Computed values

Q: What does r²SCAN give for CrNiRu [P21/m]?
A: The per-atom electron population of the occupied Cr(3d) states is 5.0, the occupied Cr 3d band centre relative to E_F is -2.24 eV, the per-atom electron population of the occupied Ni(3d) states is 8.8, the occupied Ni 3d band centre relative to E_F is -2.14 eV, the per-atom electron population of the occupied Ru(4d) states is 7.3 and the occupied Ru 4d band centre relative to E_F is -3.07 eV.

Task: estimate the r²SCAN result for NaLaW2O8 [I-4].
Answer: conduction-band effective mass 2.40 m_0

Task: estimate the r2SCAN+U result for Ni2Se3O8 [C2/c, no. 15].
Answer: m_e* (DOS) 4.5 m_0, CB effective density of states at 300 K 2.4e+20 cm⁻³, energy separation to the next conduction band of the same spin 0.00 eV, effective mass of a hole (m*_h) 10 m_0, m*_DOS,h 5.9 m_0 and effective density of states in the valence band at 300 K 3.6e+20 cm⁻³

Task: estimate the r²SCAN result for RhNi2Mg6 [Immm, no. 71].
Answer: NN Ni–Ni separation 2.27 Å, minimum Mg–Ni interatomic distance 2.54 Å and minimum Mg–Rh interatomic distance 2.70 Å

Q: What does r²SCAN give for Zn2Cu6Si [C2/m, no. 12]?
A: The ρλ along the worst axis is 11.2 ×10⁻¹⁶ Ω m².

Q: What does r²SCAN give for CdMgLiF6 [P42nm, no. 102]?
A: The minimum Mg–F interatomic distance is 1.98 Å, the minimum Li–F interatomic distance is 2.01 Å and the minimum Cd–F interatomic distance is 2.13 Å.

Task: estimate the r2SCAN+rVV10 result for Bi2Y3Te [Immm, no. 71].
Answer: Bader volume averaged over Y sites 17.4 Å³, Bader volume averaged over Bi sites 44.2 Å³ and Bader volume averaged over Te sites 42.0 Å³

Q: What does r2SCAN+SOC give for Sc2YRb3Te6 [C2/m, no. 12]?
A: The spin splitting of the valence band is 0.00 meV, the spin-splitting parameter α of the valence band is 0.00 eV Å, the energy separation of the spin-split conduction bands is 0.00 meV and the k-linear conduction-band spin-splitting coefficient is 0.00 eV Å.